1. bare, unpassivated (001) surface of the C54 polymorph of TiSi₂, surface Ti atom (bonded to H and 7 Si, and to Si of the adsorbate; 0.1 Å above the adsorbate-free surface's top heavy atom) beside intact adsorbed SiH3Cl, coverage = 0.64/nm2: r2SCAN ΔSCF on r2SCAN+rVV10 geometries (remark: its lab check passed, but had no case like this; the thin slab distorts; the surface is metastable, as it has a lower form; its calibration, in a metal, may not carry over; at best metastable, as a reacted form is lower) EB(Ti 2p3/2) (EF = 0, calibrated to one experimental line) 453.88 eV
2. O vacancy with 2 added H atoms near the amorphous HfO₂/amorphous SiO₂ interface, at a depth of 1.5 Å in amorphous SiO₂ from interface 1: HISS (remark: one site in one model; a metastable level in HSE06; the same calculation in HSE06 missed its lab check) defect level (+2/+1) above EV of a-HfO₂ 4.88 eV
3. AlTiN₂ [I4₁/amd], C at a vacancy trap on the N sublattice, C next to 3 Al and 3 Ti, including the vacancy's formation, C taken from diamond, removed N referred to the pure element: PBEsol on rescaled r2SCAN geometries (remark: not checked against measurements) solution energy E_sol excluding zero-point energy 2.35 eV
4. a free-standing (001) film of 6 cation layers cut from polar orthorhombic (Pca21) ZrO2, polar axis c, 1×2 cell, with 2 × (OH⁻ added on the positive face and H⁺ added on the negative face), doped with 2 Gd for Zr and 1 O vacancy per 53 Å² cell, dopants in the outermost cation layer at the polarization's negative face: LDA on r2SCAN+rVV10 geometries (remark: not checked against measurements; includes a lasting rearrangement of the host; sensitive to the arrangement of H) dopant-induced shift in the vacuum-level step ΔE_vac (P+ surface minus P− surface) -0.83 eV
5. α-Al₂O₃ (0001) (hydroxylated, bridging OH: 15.3 nm⁻²), C atom (in a molecule with no bond to the surface; bonded to N and 3 C; one of 2 alike) of intact adsorbed Mo(NtBu)2(NMe2)2, coverage = 0.73/nm2: HSE06 ΔSCF on r2SCAN+rVV10 geometries (remark: not checked against measurements) core-level C 1s binding-energy shift (relative to C bonded to N and 3 C in gaseous Mo(NtBu)2(NMe2)2) -0.63 eV
6. TaN [P6̄2m], ε phase, (112̄0)[0001] shear, other stress components relaxed: r2SCAN (remark: this method missed its lab check) ideal shear strength τ_max (first peak of true stress vs. strain) 26.4 GPa, τ_ideal/G 0.129
7. amorphous SiO2 with one OH group to six Si (modelled as Si36O75H6), reaction Si-O + HBr → Si-Br + H-O of one molecule with one Si-O bond, at one 1.63 Å bond picked for a low transition state, with the attacked Si bonded to 4 O, and the leaving O to 2 Si at an angle of 136° to the bond: PBE0-D3(BJ) on r2SCAN+rVV10 geometries (remark: the glass is a bond-switching model) computed HOMO–LUMO gap at Γ of the initial molecule-free cell 8.26 eV, computed HOMO–LUMO gap of the reactant-complex cell at Γ 7.21 eV, computed zone-center band gap of the transition-state supercell 6.29 eV, computed product-state energy gap of the cell at the Gamma point 7.36 eV
8. amorphous 1:3:6 indium-gallium-zinc oxide, In atom (neighbours O at 2.04, 2.08, 2.17, 2.20 and 2.25 Å; nearest metal Ga at 3.11 Å; 2.75 Å from the defect) at an O vacancy holding one H (charge 0; as H on metal; the missing O was bonded to 1 In, 2 Ga and 1 Zn; nearest metals Zn at 1.7 Å, Ga at 1.9 Å, Ga at 2.3 Å, In at 2.7 Å and Ga at 3.2 Å): LAK on r2SCAN geometries (remark: not checked against measurements; a learned potential made the glass; it may ionize in a larger cell; the isotropic part lacks core polarization; this form is never the stable one in HSE06) a_iso(¹¹⁵In) 160 MHz, ¹¹⁵In hyperfine coupling tensor principal component (smallest in magnitude) 158 MHz, intermediate-magnitude principal value of the ¹¹⁵In hyperfine tensor 159 MHz, ¹¹⁵In HFCC (largest-magnitude principal component) 162 MHz
9. the gas-phase addition WOF4 + SiH3N(CH3)2 → W(N(CH3)2)(SiH3O)F4: PW6B95-D3(BJ)//ωB97X-D3(BJ) (ωB97X-V for some structures) (remark: not checked against measurements) ΔH of reaction at 298 K -84.5 kJ mol⁻¹
10. Si-I, S_Si, charge +1, spin 1/2, about Td symmetry, nucleus: Si with 4 Si at 2.35 to 2.37 Å, 3.77 Å from the atom with the most spin, mean of 12 alike: PBEsol on HSE06 geometries (remark: the isotropic part lacks core polarization) isotropic hyperfine constant a(²⁹Si) -9.19 MHz, silicon-29 dipolar hyperfine coupling constant (A∥ − A_iso)/2 -0.54 MHz
11. wurtzite GaN [P63mc], Hg on Ga's site, charge -1: HSE06 (partly with r2SCAN force constants) + T-matrix (remark: not checked against measurements; the defect's scattering is probably a little low; a charged defect's resonance can depend on the cell's size; from a small supercell, whose images affect the defect strongly) f_res,min from the phonon scattering phase shifts, sharp or broad resonance 2.2 THz
12. vitreous Na₂Si₂O₅, one Ar atom, most favorable site in one cell, center to nearest glass atom 3.01 Å before insertion, shortest contact after insertion 3.04 Å for Ar–Na: r2SCAN on r2SCAN+rVV10 geometries (remark: not checked against measurements; a learned potential made the glass) incorporation energy relative to the isolated gas species (negative if bound) -0.05 eV
13. gaseous Mo(NHSi(NH2)3)(N(CH3)2)3: ωB97M-V//ωB97X-D3(BJ) (remark: a ground state's spin is unsure) multiplicity of the electronic ground state 1
14. quartz (SiO₂) [P3₂21], Zr_Si-Cuᵢ, charge 0, spin 1/2, about C1 symmetry, nucleus: Cu with 3 O at 2.13 to 2.44 Å and 1 Zr at 2.61 Å, part of the defect and with the most spin: HSE06 (remark: transition-metal guests' couplings missed their lab check; this charge is never the stable one; much of the isotropic part may be the PAW potential's error; the orbital term is left out, and may be large) Fermi contact contribution to the ⁶³Cu hyperfine coupling 4046 MHz
15. cubic GaAs, Wᵢ, spin-polarized, total moment 1 μB at charge state +1 and 0 μB at charge state 0: HISS (remark: other motions may carry the capture; such barriers missed their lab check, and real ones can be far lower) Marcus activation energy for electron capture by the defect in charge state +1 0.17 eV
16. RuSi [Pm3̄m], Mn diffusion via vacancies, on the Si sublattice, in a pair with one Si vacancy: r2SCAN (remark: this method missed its lab check; may not be converged with the cell's size) Ea for diffusion at constant cv 3.32 eV
17. ScF₃(100) at its fivefold site, top Sc atom (originally bonded to 5 F) carrying 1 N2H4, 1.62 nm² supercell: r2SCAN+rVV10 (remark: includes a rearrangement of the surface) atoms-in-molecules (AIM) Bader charge of Sc 2.22 e, sum of the Bader charges of the ligands 0.21 e, outward displacement Δz of the scandium atom 0.06 Å, minimum Sc-surface bond length 2.02 Å, number of remaining Sc–surface bonds 5
18. short-circuited Pt(111)/wurtzite Al₀.₆₇Sc₀.₃₃N(0001)/Pt(111) capacitor, 8 cation planes thick, ordered alloy with zigzag chains of the rarer cation, fcc Pt strained to fit the film, abrupt single-domain model, polarized from bottom to top, with one added N atom in the layer of cation plane 7 from the bottom, one per 55 Å², neutral cell, planes counted from the interface that the polarization points away from: r2SCAN+rVV10 (remark: not checked against measurements) defect-induced band-edge shift in cation plane 7 (referenced to EF) 0.02 eV, defect-induced band-edge shift in cation plane 8 (referenced to EF) 0.07 eV
19. bare Rh(111) slab, Al atom (bonded to N, and to 3 Rh of the surface) of intact adsorbed AlH3(NMe3), coverage = 1.01/nm2: r2SCAN+rVV10 (remark: partly dissociated, with a bond stretched by over 18%) Al–N bond length 1.98 Å, bond length between adsorbate Al and surface Rh 2.35 Å, height h above the top non-H atom of the adsorbate-free slab 1.8 Å
20. aqueous [Rh(C3H4N2)(H2O)5]³⁺, octahedral, singlet, ligand bound by 1 ring N, protonated at ring N; ligand, in any protonation state: imidazole: ωB97M-V/SMD//B3LYP-D4 with 12 explicit outer waters combined IAO charge of all outer-sphere H2O molecules 0.85 e
21. cubic Y₂O₃ [Ia3̄], N_O-N_O, charge state +1, C2 symmetry: PBEsol at r2SCAN's lattice N–N bond length at the defect 1.373 Å
22. 3C-SiC, Pt_Si, spin-polarized, total moment 1 μB at charge state +1 and 2 μB at charge state 0: DD-r2SCAN (remark: the spin is unsure; such values missed their lab check) E_rel (q = +1, from the q = 0 geometry) 0.29 eV, S (q = +1, from the q = 0 geometry) 4.4, effective phonon frequency ħΩ for charge state +1 in the +1/0 configuration coordinate diagram 56 meV, E_rel (q = 0, from the q = +1 geometry) 0.29 eV, S (q = 0, from the q = +1 geometry) 4.3, effective phonon frequency ħΩ for charge state 0 in the +1/0 configuration coordinate diagram 60 meV
23. amorphous 5:1:6 indium-gallium-zinc oxide, Zn atom (with a share of the trapped electrons; neighbours O at 1.87, 2.04 and 2.10 Å; nearest metal In at 2.52 Å; 3.88 Å from the defect) at interstitial H (charge -1; as a hydroxyl; nearest metals Zn at 2.3 Å, Zn at 2.6 Å, In at 2.7 Å, In at 2.9 Å and In at 2.9 Å): r2SCAN (remark: such values missed their lab check; a learned potential made the glass; it may ionize in a larger cell; metals trap two of the electrons, and in HSE06 such forms are almost never as stable as charge +1; includes a lasting rearrangement of the glass) zinc-67 quadrupolar coupling C_Q -22.8 MHz, quadrupolar asymmetry parameter ηQ 0.77
24. reaction Ni(cyclo[CCHCHCHCH])(CH2CHCH2)* → Ni(CH2CHCH2)* + cyclo[CCHCHCHCH]* on NiAl(100): non-spin-polarized r2SCAN+rVV10//rev-vdW-DF2 (remark: the same calculation in rev-vdW-DF2 missed its lab check; these minima needn't be the lowest) ΔE‡_fwd relative to the local minimum adjoining the TS on the reactant side 0.248 eV, reverse activation energy relative to the adjacent product-side local minimum 0.261 eV
25. wurtzite AlN [P6₃mc], Al_N, spin-polarized, total moment 2 μB at charge state 0 and 1 μB at charge state -1: HISS (remark: such values missed their lab check) E_rel (q = 0, from the q = -1 geometry) 0.72 eV, S (q = 0, from the q = -1 geometry) 13, effective phonon frequency ħΩ for charge state 0 in the 0/-1 configuration coordinate diagram 46 meV, E_rel (q = -1, from the q = 0 geometry) 0.72 eV, S (q = -1, from the q = 0 geometry) 13, effective phonon frequency ħΩ for charge state -1 in the 0/-1 configuration coordinate diagram 46 meV
26. S diffusion along the symmetrical [11̄0] tilt boundary (Σ = 3, (111) boundary plane) in face-centred cubic Ir: PBEsol (remark: the same calculation in r2SCAN missed its lab check; the defect probably lies lower away from the boundary) minimum activation energy over directions, referenced to bulk diffusion 0.04 eV, activation enthalpy of s·δ·Dgb relative to volume diffusion, lowest-energy direction -0.17 eV
27. near-interfacial H_i defect in the Al₂O₃-on-4H-SiC(0001) structure, 5.1 Å into 4H-SiC from interface 2, C face (0001̄) of 4H-SiC against Al₂O₃, bonded to 1 C + 1 Si at charge +1 and to 3 Si at charge -1: HSE06 (remark: one site in one model) net spin magnetic moment in charge state 0 1 μB, distance from the H atom to its nearest bonded neighbor, C, in the 0 charge state 1.085 Å, IAO charge of the H atom, charge state 0 0.12 e, highest Hirshfeld atomic spin density, on Si, q = 0 0.29 μB
28. zinc-blende GeSi, Na_Ge: DD-RSH-CAM (remark: not converged with the cell's size) zero-phonon line for electron capture in charge state 0 0.54 eV
29. HfC [Fm3̄m], B at a vacancy trap on the C sublattice, B uptake from B₂H₆ with H₂ evolution, at a site bordered by 6 Hf, counting the cost of creating the vacancy by moving one C to its elemental phase: r2SCAN (remark: not checked against measurements) solution energy E_sol excluding zero-point energy 1.61 eV, solution energy E_sol including zero-point energy 1.28 eV
30. MoP [P6̄m2], Sc diffusion via vacancies, on the Mo sublattice, in a pair with one Mo vacancy: optB86b-vdW on r2SCAN geometries (remark: not checked against measurements; a structure wasn't relaxed in its final electronic state) solute–vacancy binding energy (positive = attractive) 0.08 eV
31. Al₂Cu [I4/mcm], random substitution of aluminum by zinc, c = 11.9/100 per lattice site, or 18% relative to Al sites only: r2SCAN on PBEsol geometries estimated relative weight of Cu states in the Fermi-level PDOS 52 %, estimated relative weight of Al states in the Fermi-level PDOS 35 %, estimated relative weight of Zn states in the Fermi-level PDOS 13 %
32. aqueous [Ca(C₄H₄O₆)(OH)(H₂O)₄]⁻ ion, distorted octahedral, singlet, ligand bound by 1 carboxyl O, protonated at alcohol O ×2; ligand, in any protonation state: L-tartrate: B3LYP-D4/C-PCM with no outer waters O–H bond length of the H with the most positive partial charge 0.969 Å, E_ZPE 519.9 kJ mol⁻¹, coordination number of Ca 6